First-principles data

[r²SCAN] Be3ScO3(BO3) in R3: ρ_calc = 3.10 g/cm³, E_coh = 6.46 eV atom⁻¹
[PBE] orthorhombic MnNiSi: formation energy per atom = -0.47 eV atom⁻¹
[r²SCAN] copper iron oxide CuFe₂O₄ in Cm, monoclinic: mean atomic volume = 10.5 A^3/atom
[HSEsol] PbICl in Pnma, orthorhombic: net magnetic moment μ = 0.00 Bohr magnetons per atom
[r²SCAN] praseodymium ruthenium silicide PrRuSi₂ in P2₁/m, monoclinic: ρ_calc = 6.62 g/cm³, formation energy ΔEcp relative to the most competing phases = -34 meV/atom, density of states at the Fermi energy = 0.40 per eV per atom
[HSE06] Ra₃BiO₃Br₃ in P2₁/m, monoclinic: theoretical band gap Eg = 4.69 eV
[r²SCAN] Ti2NbAl in Fm-3m (remark: the magnetic order is undecided): highest magnetic moment on any atom = 0.20 Bohr magnetons, magnetisation μ0M = 0.00 T, abs((N_↑ − N_↓)/(N_↑ + N_↓)) at EF = 0.0 %, magnetic energy difference ΔE = E_other − EFM (lowest-energy other order) = 0.0 meV per magnetic atom
[r2SCAN+U] Sr3CrSbO7 in I4mm: highest magnetic moment on any atom = 2.36 Bohr magnetons, magnetisation μ0M = 0.00 T, magnetic energy difference ΔE = E_other − EFM (lowest-energy other order) = -59 meV per magnetic atom
[r²SCAN] europium ruthenium germanide EuRu₂Ge₂ in Fddd, orthorhombic: compression modulus = 107 GPa
[HSE06] (ClO₂F)₂(Cl₂)(ClF₃)₂ in P1̄, triclinic: theoretical band gap Eg = 3.97 eV
[PBE] Y3Sc3CoPd2 in P-62m: net magnetic moment μ = 0.00 Bohr magnetons per atom
[r²SCAN] intermetallic LiAg₂Al in Fm3̄m, cubic: compression modulus = 82 GPa
[PBEsol] intermetallic Rh₂Pt in P6₃/mcm, hexagonal: theoretical band gap Eg = 0.00 eV
[r2SCAN+D4] Li₆AsI₃ in P6₃mc, hexagonal: mean atomic volume = 25.6 A^3/atom
[r2SCAN+U] lithium cobalt oxide Li₂Co₃O₅ in P1̄, triclinic: theoretical band gap Eg = 1.74 eV
[r²SCAN] KSiBO₄ in P31c, trigonal: r2SCAN high-frequency relative permittivity = 2.55